DFT results

SnSiO4 (space group F-43m) was studied in r2SCAN, where its cell volume per atom equals 22.1 A^3/atom. Within PBEsol, Ba2CuTeO6 (space group I4/mmm, no. 139) ((110) biaxial strain, ε_∥ = +3%, ε_⊥ = 0) is found to have a net spin moment of 0.09 μB per atom.